1. orthorhombic As1 Ga1 Ni1 Pd1 in No. 31, silver incorporated on the palladium sublattice, 1 in 8: DFT (PBEsol) substitution energy 1.43 eV